ωB97X-D3(BJ) run on gaseous PhNO2, name: nitrobenzene finished: net charge on each O atom from Hirshfeld population analysis = -0.19 e, Hirshfeld atomic charge of N = 0.22 e, Hirshfeld charge of the C atom with no attached H = 0.02 e, Hirshfeld group charge of each CH = 0.04 e